Computed values

When S substituting for Se in Nb3MnSe6 (space group P6322) (1 in 24) is calculated with DFT (PBEsol), the energy of substitution is -0.51 eV. When a neutral In antisite on the Ga site (In_{Ga}) (site 3 of 5) in InGa5PSb5 (space group P3m1) (supercell of 36 atoms) is calculated with DFT (r2SCAN), the average outward displacement of the defect's nearest neighbors is 0.136 angstrom and the maximum host-atom displacement is 0.142 angstrom. We ran r2SCAN+SOC on the (10-11) surface of HfZr2 (space group P6/mmm) (10.0 Å film) and found that its calculated band gap is 0.00 eV. Measurements on bulk HfZr2 (phase not stated) find a band gap of 0 eV (a metal, no gap). When ScZr7 (space group Immm) is calculated with r2SCAN+SOC (remark: doubtful: it includes the strain energy of another functional's geometry), the formation energy per atom is -0.01 eV atom⁻¹. We ran r2SCAN+D4 on wurtzite magnesium monosulfide(11-20) (14.1 Å thin film) and found that its E_vac − E_CBM is 2.65 eV. We ran DFT (r2SCAN) on CrGa2Sb2(010) (space group Ibam) (5.8 Å thin film) and found that its surface energy per unit area is 0.31 J/m². When a free-standing 2D crystal of Hf2TiSe2Te4 is calculated with r2SCAN+SOC, the mean density of states in a window of roughly ±0.4 eV centred on EF is 0.242 states/eV per atom. We ran PET-MAD-S 1.6 (machine-learned potential) on Pt2S3Se (space group Cm) (remark: doubtful: it includes the strain energy of another functional's geometry) and found that its formation energy per atom is -0.47 eV atom⁻¹. When a N-for-Se substitution (N_{Se}) in Ni3In2Se2 shandite (on 1 of 8 sublattice sites) is calculated with DFT (r2SCAN), the energy of substitution is 1.54 eV. We ran r2SCAN+D3(BJ)-ATM+SOC on ZrBi (space group P213) and found that its mean density of states in a window of roughly ±0.4 eV centred on EF is 0.474 states/eV per atom. We ran PET-OMat-S (machine-learned potential) on an Au-for-Co substitution (Au_{Co}) in B2 CoGa (space group Pm-3m) (on 1 of 16 sublattice sites) and found that its energy of substitution is 1.36 eV. When Fr2RbBiF6 (space group Fm-3m) is calculated with DFT (r2SCAN), the lattice parameter a is 9.853 angstrom. When Ga6PAs5(010) (space group Cm) (6.0 Å thin film) is calculated with PBEsol+D3(BJ) (remark: doubtful: it includes the strain energy of another functional's geometry), the surface energy per unit area is 1.01 J/m². We ran DFT (r2SCAN) on Sb substituting for Pd (10-fold site) in Pd3S (space group Cmcm) (8.33% Sb) and found that its mean density of states in a window of roughly ±0.4 eV centred on EF is 0.520 states/eV per atom. We ran hybrid DFT (HSE06) on a S-for-O substitution (S_{O}) in Cs3IrO4 (space group I4/mmm) (on 1 of 16 sublattice sites) and found that its energy of substitution is 1.48 eV. When AgPd3Au2Sn8 (space group Pm) is calculated with DFT (PBEsol), the formation energy per atom is -0.32 eV atom⁻¹. We ran MACE-MPA-0 (machine-learned potential) on Sc2NiIn (space group P4/mmm) (remark: without LO-TO splitting) and found that its highest-frequency Γ mode without LO–TO splitting is 207 cm⁻¹. When a neutral Ca vacancy in CaAu7 (space group Fm-3m) (32-atom cell, Au-rich) is calculated with r2SCAN+SOC (remark: doubtful), the ΔEf is 0.24 eV. We ran rev-vdW-DF2 on a neutral N vacancy defect (v_{N}) (site 3 of 6) in Hf6ZrCN6 (space group R3m) (supercell of 56 atoms) and found that its mean density of states in a window of roughly ±0.4 eV centred on EF is 0.293 states/eV per atom. We ran DFT (r2SCAN) on a neutral Pd vacancy defect (v_{Pd}) (site 1 of 4) in Pd9Al2Bi (space group P4/mmm) (48-site supercell, all Δμ = 0 relative to the elemental phases) and found that its ΔEf is 0.66 eV. When a neutral O vacancy (next to 1 Rh) in Ba3Rh2BiO9 (space group P-3m1) (30-atom cell) is calculated with DFT (LDA), the calculated HOMO-LUMO gap is 0.000 eV. We ran optB88-vdW on a Se-for-O substitution (Se_{O}) (next to 2 Ir) in yttrium iridate (space group Fd-3m) (on 1 of 28 sublattice sites) (remark: doubtful: it includes the strain energy of another functional's geometry) and found that its energy of substitution is 5.08 eV. We ran DFT (PBEsol) on Zr2InAl(100) (space group I-4m2) (4.1 Å thin film) and found that its work function is 3.87 eV. We ran LAK on a neutral B interstitial in PbBAsO5 (space group P31) (24-atom cell, from the pure elements) (remark: doubtful: it includes the strain energy of another functional's geometry) and found that its ΔEf is -0.74 eV.